Calculated properties

Task: estimate the HSE result for LaAsO4 [I41/a].
Answer: computed Eg (direct) 6.353 eV